DFT results

## B2Al2N3P (Pm, #6)
MS2 results
remark: doubtful
electron effective mass m*: 0.46 m_e

## SbSI (Pnma)
DFT (LDA) results
electron effective mass m*: 0.31 m_e

## SnCdO2 (P4mm, #99)
PBE+D3(BJ) results
electron effective mass m*: 0.37 m_e

## CaV2O6 (C2/m, #12), under 1.5 GPa pressure
DFT-r2SCAN results
remark: doubtful
electron effective mass m*: 6.33 m_e

## ordered CuIn0.75Al0.25O2 (P2/m, #10), under 4 GPa pressure
SCAN results
electron effective mass m*: 0.52 m_e

## SiO2 (Pccn, #56)
DFT-r2SCAN results
electron effective mass m*: 0.52 m_e
experiment: SiO2 (amorphous): electron mass 0.5 m_e (film, tunnelling effective mass, thermally grown thin oxide, Fowler-Nordheim tunnelling)

## ScAl3O6 (R3, #146), biaxially strained by -0.5% in the (0001) plane
rSCAN results
electron effective mass m*: 2.62 m_e

## half-Heusler ZrCoBi, biaxially strained by +4.5% in the (110) plane
DFT-r2SCAN results
remark: doubtful
electron effective mass m*: 1.45 m_e

## Ga5AlAs6 (P3m1), -1.6% uniaxial strain along [1-100]
PBE+D3(BJ) results
remark: doubtful: the gap is so narrow that the bands may be inverted
electron effective mass m*: 0.02 m_e

## Ga3ScAl2N6 (P31m, #157), biaxially strained by -0.5% in the (0001) plane
SCAN results
electron effective mass m*: 0.25 m_e

## ordered PbHf0.5Ti0.5O3 (Pmm2, #25), -2% [010] uniaxial strain
DFT-PBEsol results
remark: doubtful
electron effective mass m*: 0.99 m_e

## ordered Cd0.25Zn0.75S0.5Se0.5 (P3m1, #156)
DFT-PBEsol results
electron effective mass m*: 0.12 m_e

## LiSrAlF6 (P-31c, #163)
DFT-PBE results
electron effective mass m*: 0.57 m_e

## HfSSe (P3m1, #156), +3% biaxial strain parallel to (0001), zero out-of-plane strain
PBE+D3(BJ) results
electron effective mass m*: 0.60 m_e

## Zn7SSe6 (Imm2, #44)
DFT-PBEsol results
electron effective mass m*: 0.10 m_e

## ordered Ba0.5Sr0.5PbO3 (Imm2, #44), under +4.5% shear between [100] and [010]
WC results
electron effective mass m*: 0.46 m_e

## CdInGaSe4 (I-4, #82), biaxially strained by -4.5% in the (110) plane
DFT-r2SCAN results
electron effective mass m*: 0.15 m_e

## spinel Na2WO4
DFT-r2SCAN results
remark: doubtful
electron effective mass m*: 4.85 m_e

## WS2 (P63/mmc, #194)
GFN1-xTB (tight binding) results
remark: doubtful
electron effective mass m*: 0.87 m_e

## LuInGaAlO6 (Cm, #8), +1.2% [010] uniaxial strain
DFT-PBEsol results
electron effective mass m*: 0.28 m_e

## ordered Mg0.25Cd0.5Zn0.25S (Pm, #6), +2.4% biaxial strain parallel to (001), zero out-of-plane strain
DFT (LDA) results
electron effective mass m*: 0.15 m_e

## Y2CdSe4 (P3m1, #156), under 1.5 GPa pressure
DFT-PBE results
electron effective mass m*: 0.78 m_e

## antifluorite K2Se (Fm-3m, #225)
PBEsol+SOC results
electron effective mass m*: 0.32 m_e

## ordered Mg0.5Zn0.5Ga2O4 (F-43m, #216)
DFT-PBE results
electron effective mass m*: 0.25 m_e